First-principles data

| formula | case | functional | remark | result |
|---|---|---|---|---|
| Cl-doped CdTe (F-43m, 4.5×10²⁰ cm⁻³, 3.12% of Te sites substituted) | ordered doping with neutral centers, lattice parameters constrained to undoped r2SCAN+rVV10 values, excluding spin-orbit coupling | TASK on r2SCAN geometries | not checked against measurements | shift of the valence band edge on doping (aligned at the host's cores) -0.066 eV; spectral weight kept by the valence band edge 95 %; share of the valence band edge on Cl 0.3 %; shift of the conduction band edge on doping (aligned at the host's cores) -0.155 eV; spectral weight kept by the conduction band edge 94 %; share of the conduction band edge on Cl 1.2 % |
| CdTe (F-43m) with Sb on 6.25% of the Te sites (9.0×10²⁰ cm⁻³) | periodic array of neutral dopants, at the undoped r2SCAN+rVV10 lattice, no spin-orbit coupling | TASK on r2SCAN geometries | not checked against measurements | shift of the valence band edge on doping (aligned at the host's cores) 0.249 eV; spectral weight kept by the valence band edge 82 %; share of the valence band edge on Sb 19 %; shift of the conduction band edge on doping (aligned at the host's cores) 0.107 eV; spectral weight kept by the conduction band edge 99 %; share of the conduction band edge on Sb 2.9 % |
| I-doped ZnTe (F-43m, 5.6×10²⁰ cm⁻³, 3.12% of Te sites substituted) | ordered doping with neutral centers, lattice parameters constrained to undoped r2SCAN+rVV10 values, excluding spin-orbit coupling | TASK on r2SCAN geometries | not checked against measurements | shift of the valence band edge on doping (aligned at the host's cores) -0.074 eV; spectral weight kept by the valence band edge 98 %; share of the valence band edge on I 0.9 %; shift of the conduction band edge on doping (aligned at the host's cores) -0.097 eV; spectral weight kept by the conduction band edge 96 %; share of the conduction band edge on I 1.8 % |
| Sn-doped GaSb (F-43m, 2.7×10²⁰ cm⁻³, 1.56% of Ga sites substituted) | ordered doping with neutral centers, lattice parameters constrained to undoped r2SCAN+rVV10 values, excluding spin-orbit coupling | LAK on r2SCAN geometries | not checked against measurements | shift of the valence band edge on doping (aligned at the host's cores) -0.021 eV; spectral weight kept by the valence band edge 100 %; share of the valence band edge on Sn 0.3 %; shift of the conduction band edge on doping (aligned at the host's cores) -0.049 eV; spectral weight kept by the conduction band edge 78 %; share of the conduction band edge on Sn 4.5 % |
| hydrogen-doped TiO$_2$ in the anatase (I41/amd) structure (H on 1.56% of O sites, 9.1×10²⁰ H atoms per cm³) | neutral dopants arranged periodically, fixed undoped r2SCAN cell, without spin-orbit interaction | r²SCAN | not checked against measurements | shift of the valence band edge on doping (aligned at the host's cores) -0.048 eV; spectral weight kept by the valence band edge 95 %; share of the valence band edge on H 0.0 %; shift of the conduction band edge on doping (aligned at the host's cores) 0.039 eV; spectral weight kept by the conduction band edge 99 %; share of the conduction band edge on H 0.0 % |
| Sb-doped rutile GeO$_2$ (P42/mnm) with 4.17% of the Ge sites substituted (1.5×10²¹ cm⁻³) | neutral dopants arranged periodically, fixed undoped r2SCAN cell, without spin-orbit interaction | TASK on r2SCAN geometries | not checked against measurements | shift of the valence band edge on doping (aligned at the host's cores) -0.070 eV; spectral weight kept by the valence band edge 99 %; share of the valence band edge on Sb 0.0 %; shift of the conduction band edge on doping (aligned at the host's cores) -0.160 eV; spectral weight kept by the conduction band edge 98 %; share of the conduction band edge on Sb 6.7 % |
| InAlP$_2$ (space group P-4m2) with 12.5% of the In atoms replaced by Ge (1.4×10²¹ cm⁻³) | ordered-alloy model without spin-orbit coupling, periodic arrangement of neutral dopant atoms, undoped bulk r2SCAN cell dimensions | r²SCAN | not checked against measurements | shift of the valence band edge on doping (aligned at the host's cores) -0.055 eV; spectral weight kept by the valence band edge 96 %; share of the valence band edge on Ge 0.7 %; spin splitting of the valence band edge (minority minus majority) 0.023 eV; shift of the conduction band edge on doping (aligned at the host's cores) -0.098 eV; spectral weight kept by the conduction band edge 96 % |
| rhombohedral InGaZnO$_4$ (R3m) with Sc substituting for 11.1% of the Ga (1.4×10²¹ dopants per cm³) | layered Ga/Zn ordering, periodically repeated neutral impurities, r2SCAN lattice of the pure host crystal, spin-orbit coupling not included | LAK on r2SCAN geometries | not checked against measurements | shift of the valence band edge on doping (aligned at the host's cores) 0.005 eV; spectral weight kept by the valence band edge 99 %; share of the valence band edge on Sc 0.3 %; shift of the conduction band edge on doping (aligned at the host's cores) 0.130 eV; spectral weight kept by the conduction band edge 96 %; share of the conduction band edge on Sc 0.9 % |